clean GaSb(110), etch step *Ga + *SbH2 + HF(g) → *Ga-F + SbH3(g) (HF turning SbH2 into SbH3; once the site has reacted with 2 HF), cell area 1.58 nm²
functional: r2SCAN+rVV10
remark: the reference surface relaxed to a lower form
Ga-F separation at the saddle point (bond formed in the reaction): 1.88 Å
Sb-H separation at the saddle point (bond formed in the reaction): 1.84 Å
r(F-H) at the TS, bond broken: 1.37 Å
r(Sb-Ga) at the TS, bond broken: 2.73 Å
ω_imag at the TS, lower bound on its absolute value: 430 cm-1